Computed values

Within r2SCAN+rVV10, VGe2 (space group Fddd) is found to have a N(E) within ~0.2 eV of E_F of 0.630 states/eV per atom. Within DFT (PBEsol), IrMg2Si2 (space group P4/mbm) is found to have a N(E) within ~0.2 eV of E_F of 0.158 states/eV per atom. Within HSE06 hybrid DFT, InCa3O (space group Pm-3m) is found to have a N(E) within ~0.2 eV of E_F of 0.509 states/eV per atom. Within r2SCAN meta-GGA, AlGa3P2Sb2 (space group R3m) (fixed Ga3AlP2As2 cell) is found to have a N(E) within ~0.2 eV of E_F of 0.025 states/eV per atom. Ti3B4 (space group Immm) was studied in rSCAN, where its N(E) within ~0.2 eV of E_F equals 0.316 states/eV per atom. WV3 (space group P4/mmm) was studied in DFT-LDA, where its N(E) within ~0.2 eV of E_F equals 1.355 states/eV per atom and its Fermi-surface average of v_F equals 4.061 10⁵ m/s. MgPb4Se4Te (space group Imm2) (fixed Hg4MgSe4Te cell) was studied in DFT (PBEsol), where its N(E) within ~0.2 eV of E_F equals 0.134 states/eV per atom. In2Cu6N (space group Fm-3m) was studied in DFT (PBEsol) (remark: doubtful), where its N(E) within ~0.2 eV of E_F equals 0.478 states/eV per atom.